crystal  symmetry  system  method  remark  result  experiment
SrLaGaO4  I4mm  +2% [110] uniaxial strain, lateral dimensions fixed  WC  doubtful  hole conductivity effective mass (directional harmonic mean) 2.411 m_0  -
anatase TiO2  I41/amd  +2.4% biaxial strain in the (001) plane  DFT (PBE)  -  hole conductivity effective mass (directional harmonic mean) 1.439 m_0; strain energy Es 10.74 meV atom⁻¹; average of the two in-plane principal stresses (tension taken as positive) 6.349 GPa  unstrained TiO2 (anatase, I41/amd): hole mass = 0.8 m_e (298 K)
ZrHfSiO6  P2  at p = 1.5 GPa  DFT (PBEsol)  doubtful  hole conductivity effective mass (directional harmonic mean) 2.459 m_0  -
wurtzite CuCl  -  [1-100] axis strained uniaxially by -0.8%  DFT (LDA)  -  hole conductivity effective mass (directional harmonic mean) 0.707 m_0  unstrained CuCl (F-43m): hole mass = 1.8 m_e (single crystal)
WSeTe  -  two-dimensional crystal, strained -2% along both in-plane axes  DFT (PBE)  -  hole conductivity effective mass (directional harmonic mean) 0.585 m_0; strain energy Es 10.78 meV atom⁻¹; avg. in-plane σ2D (tension > 0) -2.644 N/m  -
Ba2TiPbO6  Fm-3m  -  revPBE  -  hole conductivity effective mass (directional harmonic mean) 1.293 m_0  -
Sc2H3Br3  R32  -  PBE+D3(BJ)  -  hole conductivity effective mass (directional harmonic mean) 0.516 m_0; G_VRH 37.45 GPa; E_VRH 90.60 GPa; ν (Hill average) 0.210  -
GaAl5As6  Pmm2  -  rSCAN  -  hole conductivity effective mass (directional harmonic mean) 0.241 m_0  -
cubic BAs  -  -  PW91  -  hole conductivity effective mass (directional harmonic mean) 0.233 m_0  -
ScInN2  Cm  -  DFT (PBE)  doubtful  hole conductivity effective mass (directional harmonic mean) 1.918 m_0  -
cubic perovskite SrHfO3  -  at p = 4 GPa  WC  doubtful  hole conductivity effective mass (directional harmonic mean) 1.270 m_0  -
CsLiTa2O6  R3m  -  DFT (r2SCAN)  -  hole conductivity effective mass (directional harmonic mean) 1.616 m_0  -
Ba2GaTaO6  P4/mmm  -  WC  -  hole conductivity effective mass (directional harmonic mean) 1.374 m_0  -
GaBAs2  R3m  at p = 3 GPa  DFT (PBE)  doubtful: the gap is so narrow that the bands may be inverted  hole conductivity effective mass (directional harmonic mean) 0.137 m_0  -
Ba2TiSnO6  P4/mmm  -  RPBE  -  hole conductivity effective mass (directional harmonic mean) 1.335 m_0  -
PbSi4C5  I-4  -  DFT (PBEsol)  -  hole conductivity effective mass (directional harmonic mean) 0.489 m_0; G_VRH 152.1 GPa; E_VRH 361.7 GPa; elastic tensor component C11 365.8 GPa; elastic tensor component C12 91.26 GPa  -
ordered Hf0.75Zr0.25O2  Pmm2  -  DFT (PBEsol)  doubtful  hole conductivity effective mass (directional harmonic mean) 1.141 m_0  -
wurtzite AlN  P6_3mc  [11-20] axis strained uniaxially by -1.5%  DFT (r2SCAN)  -  hole conductivity effective mass (directional harmonic mean) 0.742 m_0  -
CsSrCl3  Cm  -  DFT (PBEsol)  doubtful  hole conductivity effective mass (directional harmonic mean) 2.137 m_0  -
Bi2S3  Pnma  lattice fixed to that of Bi2Se3  DFT (PBE)  -  hole conductivity effective mass (directional harmonic mean) 1.093 m_0  -
In2Ga6Se5S3  P3m1  +1.6% uniaxial strain along [11-20]  r2SCAN+D3(BJ)  -  hole conductivity effective mass (directional harmonic mean) 0.310 m_0  -
Na3OBr  Pm-3m  -  DFT (r2SCAN)  -  hole conductivity effective mass (directional harmonic mean) 1.672 m_0  -
Ba2ZrPbO6  P4/mmm  -  WC  doubtful  hole conductivity effective mass (directional harmonic mean) 1.166 m_0  -
3R-MoSSe  R3m  [11-20] axis strained uniaxially by -2%  DFT (r2SCAN)  -  hole conductivity effective mass (directional harmonic mean) 0.771 m_0  -
ordered WS1.75Te0.25  Cm  [100] axis strained uniaxially by -0.8%  GFN1-xTB (tight binding)  -  hole conductivity effective mass (directional harmonic mean) 0.684 m_0; strain energy Es 0.662 meV atom⁻¹; uniaxial stress (tension positive) -1.537 GPa  -
GaAlAsSb  P3m1  -  DFT (LDA)  -  hole conductivity effective mass (directional harmonic mean) 0.138 m_0; G_VRH 37.31 GPa; E_VRH 93.71 GPa; elastic tensor component C11 120.2 GPa; elastic tensor component C12 42.07 GPa  -
SnGeSi2O8  Pm  -  DFT (PBE)  -  hole conductivity effective mass (directional harmonic mean) 1.472 m_0  -
As2Te3  C2/m  +1.6% uniaxial strain along [100], other dimensions held  DFT (LDA)  doubtful: the gap is so narrow that the bands may be inverted  hole conductivity effective mass (directional harmonic mean) 0.113 m_0  unstrained As2Te3 (C2/m): hole mass = 0.5 m_e
Cs2SrPbCl6  P4/mmm  -  PBEsol+D3  -  hole conductivity effective mass (directional harmonic mean) 0.264 m_0  -
Sc2InGa3N6  Pm  (001) in-plane biaxial strain of +2%, no out-of-plane cell relaxation  DFT (PBEsol)  doubtful: the gap is so narrow that the bands may be inverted  hole conductivity effective mass (directional harmonic mean) 0.534 m_0  -
GaPO4  Pnma  on the lattice of InPO4  rSCAN  doubtful  hole conductivity effective mass (directional harmonic mean) 2.441 m_0  -
Na2TaNbO6  Pm  -  DFT (PBEsol)  doubtful  hole conductivity effective mass (directional harmonic mean) 1.630 m_0  -